First-principles data

According to ωB97M-V/SMD//B3LYP-D4 with no outer waters, the aqueous [Mn(C3H4N2)2(H2O)5]²⁺ ion (pentagonal bipyramidal, sextet, ligand bound by 2 ring N, protonated at ring N ×2; ligand, in any protonation state: pyrazole) has a Wiberg bond order from Mn to the ligand's ring N of 0.21, a lowest Wiberg bond order from Mn to water of 0.10 and a highest Wiberg bond order from Mn to water of 0.12.